Calculated properties

rev-vdW-DF2 gives conversion of surface-bound cyclo[C(C(C)(CH2))CCHC(CH2)CHCH] to cyclo[C(C(C)(CH2))CCC(CH2)CHCH] by O adatoms, with OH* as co-product, on Ru(10-15) (remark: not checked against measurements) a reaction energy with each species adsorbed separately of 0.18 eV. RPBE//r2SCAN+rVV10 gives the etch step (*Ge)SiF3 + F(g) → *Ge• + SiF4(g) (F• breaking the last Si-Ge back bond, from the Si side; once the site has reacted with 2 F2; Ge in place of two of the site's Si neighbours) on Si(100)-(2×1):F with one F on each dimer atom (A = 1.18 nm² per surface cell) (remark: not checked against measurements; other bonds change too) a reaction energy ΔE = E(separated products) − E(separated reactants) of -5.20 eV, a reaction energy before product desorption, relative to the separated reactants of -4.92 eV and an energy change on desorption of the gaseous product of -0.28 eV. rev-vdW-DF2 gives the elementary step *SiOC(CH3)(CHC(CH3)(O)) → *acac + *Si over Cu(111) (acac: acetylacetonate) (remark: not checked against measurements) a reaction energy with each species adsorbed separately of 0.58 eV. r2SCAN+rVV10 predicts that the reaction [C2H5O]* + Mo(NtBu)2(NMe2)2 → NMe2* + [C2H5O]Mo(NtBu)2(NMe2) (Mo(NtBu)2(NMe2)2 = bis(tert-butylimido)bis(dimethylamido)molybdenum) at a full inhibitor layer of ethanol (bound by EtOH → C2H5O* + ½ H2; 5.9 per nm²), less one molecule per cell, on bare Mo(110) surface (slab cell with a surface area of 1.54 nm²) (remark: not checked against measurements; the reference layer relaxed to a lower form) has a reaction energy with the products still adsorbed, referenced to the separated reactants of 0.16 eV and a net reaction energy with reactants and products at infinite separation of 1.00 eV. HSE06-D3(BJ)//r2SCAN+rVV10 with a ωB97M-V cluster correction gives the etch step (*O)3ZrF + HF(g) + H2O(g) → (*O)2ZrF2···*OH + H2O(g) (HF adding across the Zr-O back bond, with H2O as the proton's relay; Zr in place of the reacting Si atom) on (101)-oriented α-cristobalite SiO2 with 4.9 single surface silanol groups per square nanometer (1.63 nm² slab model) (remark: not checked against measurements) a reaction energy ΔEr (free reactants → free products) of -0.98 eV and an energy of the adsorbed products relative to the separated reactants of -1.77 eV. optB88-vdW//rev-vdW-DF2 gives the reaction IrCp(CO)2* + H* → Ir(CO)2* + CpH* on Ir(111) (remark: this method puts whole depositions too far uphill) a reaction energy with each species adsorbed separately of 0.06 eV. rev-vdW-DF2//r2SCAN+rVV10 gives the reaction O-H* + HfCp(OMe)3 → O-Hf(OMe)3* + CpH (HfCp(OMe)3 = (cyclopentadienyl)trimethoxohafnium) at a full inhibitor layer of bis(dimethylamino)dimethylsilane (bound by SiMe2(NMe2)2 + H* → SiC4H12N* + C2H7N; 1.7 per nm²), less one molecule per cell, on amorphous HfO2 with 6.7 OH per nm² (1.19 nm² cell) (remark: not checked against measurements; one patch of a glass that a learned potential made) a reaction energy with the products still adsorbed, referenced to the separated reactants of -1.03 eV and a net reaction energy with reactants and products at infinite separation of -0.49 eV. r2SCAN+rVV10//rev-vdW-DF2 predicts that the reaction HCHO* → HCO* + H* on Co(0001) (remark: not checked against measurements) has a reaction energy with each species adsorbed separately of -0.18 eV.